We ran DFT (PBE) on tetragonal MgAu4 (I4/m) and found that its shear modulus is 28.7 GPa and its Young's modulus is 80 GPa.
We ran r2SCAN+rVV10 on tetragonal ordered K0.4Na2.6Bi (I4/mmm) and found that its shear modulus is 14 GPa and its Young's modulus is 34 GPa.
When Lu3MgN (Pm-3m) is calculated with r2SCAN meta-GGA, the shear modulus is 57 GPa and the Young's modulus is 141 GPa.
When LuIr2Be3 (P6/mmm) is calculated with r2SCAN meta-GGA, the shear modulus is 60 GPa and the Young's modulus is 161 GPa.